First-principles data

| formula | space group | functional | result |
|---|---|---|---|
| Ag12In3Sn | P4/mmm | r2SCAN | reflectance (λ = 450 nm) 63 %; reflectance (λ = 550 nm) 82 %; reflectance (λ = 633 nm) 88 %; reflectance (λ = 650 nm) 88 % |
| LaCu4GeP2 | P4/nmm | r2SCAN | formation energy from the elements -0.5 eV per atom |
| YBC | C2/m | r2SCAN | Y 4d partial density of states at the Fermi level per eV per Y atom 0.30; B 2p partial density of states at the Fermi level per eV per B atom 0.15; C 2p partial density of states at the Fermi level per eV per C atom 0.14 |
| Pr5As2O10Cl | C2/m | r2SCAN | electron effective mass 0.83 m0 |